Computed values

a (1 1 1)-oriented NbZn2Al surface (P4/mmm, No. 123) was studied in r2SCAN meta-GGA, where its surface energy γ equals 1.9 J m-2.

a (0 0 1)-oriented KCuSn3 surface (I4mm, No. 107) was studied in r2SCAN meta-GGA, where its surface energy γ equals 0.4 J m-2.

Within r2SCAN meta-GGA, a (1 1 2)-oriented Zr6C2O surface (Pnnm, No. 58) is found to have a surface energy γ of 2.0 J m-2.

Within r²SCAN+rVV10, a (1 0 0)-oriented TaRuB surface (Pmma, No. 51) is found to have a surface energy γ of 3.5 J m-2.

Within r2SCAN meta-GGA, a (11-20)-oriented PtTa11N12 surface (R32, No. 155) is found to have a surface energy γ of 2.2 J m-2.

Within r2SCAN meta-GGA, a (0 0 1)-oriented Cu7Ge surface (Pmmn, No. 59) is found to have a surface energy γ of 0.9 J m-2.

Within r2SCAN meta-GGA, a (1 0 -2)-oriented TiGe11N16 surface (Pm, No. 6) (remark: may be polar) is found to have a surface energy γ of 1.6 J m-2.

a (0001)-oriented Mg2Ni3P surface (R-3m, No. 166) (another cut, no spin) was studied in r2SCAN meta-GGA, where its surface energy γ equals 1.4 J m-2.

The (110) surface of Cs8Hg7MnH8F48 (Cm) was studied in r2SCAN meta-GGA (remark: perhaps lowered by a distortion), where its surface energy γ equals 0.2 J m-2.

Within r2SCAN meta-GGA, a (11-20)-oriented Mg2ZrIr3 surface (P-3m1, No. 164) is found to have a surface energy γ of 2.1 J m-2.

Within r²SCAN+U+rVV10, a (1 0 0) slab of NiO(OH) (nickel(III) oxide hydroxide) (Cm, No. 8) is found to have a surface energy γ of 0.7 J m-2.

The (21-31) surface of BaAl5 (P6/mmm) was studied in r²SCAN+rVV10, where its surface energy γ equals 0.9 J m-2.

a (1 0 -1)-oriented RuIn3Al8Sb12 surface (P1, No. 1) was studied in r²SCAN+rVV10 (remark: perhaps lowered by a distortion), where its surface energy γ equals 0.7 J m-2.

Within r²SCAN+rVV10, a (4 0 -3)-oriented Co2PtNb4Se12 surface (C2/m, No. 12) (no spin) is found to have a surface energy γ of 0.3 J m-2.

Within r2SCAN meta-GGA, the (10-1) surface of Fe3Al3Si2 (P-1) is found to have a surface energy γ of 1.5 J m-2.

Within r2SCAN meta-GGA, a (1 0 3)-oriented La2IrPd3Ge4 surface (P4mm, No. 99) is found to have a surface energy γ of 1.2 J m-2.

Within r2SCAN meta-GGA, a (1 0 0) slab of Ag2MoO4 (silver orthomolybdate) (Fd-3m, No. 227) is found to have a surface energy γ of 0.4 J m-2.

The (081) surface of LaTaO4 (Cmc21) was studied in r2SCAN meta-GGA (remark: perhaps lowered by a distortion), where its surface energy γ equals 1.0 J m-2.

Within r2SCAN meta-GGA, a (01-12)-oriented Ca7GeTa12O38 surface (R3, No. 146) is found to have a surface energy γ of 0.9 J m-2.

Within r2SCAN meta-GGA, the (1-11) surface of RhGe15Te8Se8 (P1) is found to have a surface energy γ of 0.2 J m-2.

Within r2SCAN meta-GGA, a (1 0 0)-oriented ScMg3 surface (Pm-3m, No. 221) is found to have a surface energy γ of 1.0 J m-2.

Within r2SCAN meta-GGA, a (0 1 0)-oriented ScMg2 surface (Cmcm, No. 63) is found to have a surface energy γ of 0.9 J m-2.

a (10-12)-oriented NdPdAs surface (P6_3/mmc, No. 194) was studied in r2SCAN meta-GGA, where its surface energy γ equals 1.0 J m-2.

The (111) surface of NaCaYCdF8 (Pmmm) was studied in r2SCAN meta-GGA, where its surface energy γ equals 0.5 J m-2.